Computed values

formula; symmetry; case; functional; remark; computed band-gap energy [eV]
Tm3W2O3S4Cl3; P3; -; HSE06; 4f levels left out; 2.28
CaHgO2; #166; -; an optimally tuned hybrid with spin-orbit coupling; -; 4.54
Be3O4Sr; #190; -; DD-r2SCANH with spin-orbit coupling; -; 7.40
Zr2HS3Cl3; Cm; -; HSE06; -; 3.19
B3N3O4Si2; #5; no spin; r2SCAN; -; 4.56
FHSr; #189; -; HSE06; -; 4.92
O6Sc2W; #19; -; PBEsol; -; 3.26
Li3NaPt2; #187; -; r2SCAN+rVV10; -; 0.00
NTeTh; #129; -; PBEsol; -; 0.00
Cd2SnO4; Pbam; -; HSE06; -; 2.09
Br2CaGa2Se2; #156; -; DD-RSH-CAM with spin-orbit coupling; -; 2.57
S4SiTi; #82; -; HSE06; -; 2.40
Li2AuAlAs2; Ibam; -; r2SCAN+rVV10; -; 0.57
Al3BCe3Ni2; #189; -; r2SCAN; -; 0.00
NaSe2Sm; #160; -; HSE06; 4f levels left out; 2.54
AlBeRe2Si2; #38; -; r2SCAN; -; 0.00
monoclinic LaO4Ta; #14; start: r²SCAN; GW (G0W0 from r2SCAN); -; 5.47
Mg3OPb; #221; -; r2SCAN+rVV10; -; 0.00
BrF2GeK; #4; -; HSE06; -; 4.69
MgCdGeSe4; Pnma; start: r²SCAN; GW (G0W0 from r2SCAN); -; 2.06
HMoO6V; #1; -; HSE06; -; 2.86
Ga2GeSe2; #156; -; HSE06; -; 1.05
CCaN2Th2; #164; -; r2SCAN; -; 0.29
Cs3K2P3Th; #2; -; r2SCAN+rVV10; -; 1.50
NbO6Re; #5; -; r2SCAN+rVV10; -; 2.18
CuPH; P4/nmm; -; PBEsol; -; 0.00
Sm3GeC; Pm-3m; -; r2SCAN; 4f levels left out; 0.00
Cs2LiTlF6; C2/m; -; HSE06; -; 5.12
rhombohedral KAsF6; R-3; -; r2SCAN; -; 6.71
CdV2O6; C2/m; -; PBE0; -; 5.07
Ga4MgNa; #187; -; r2SCAN; -; 0.00
Li2PtTe; #216; -; r2SCAN+rVV10; -; 0.00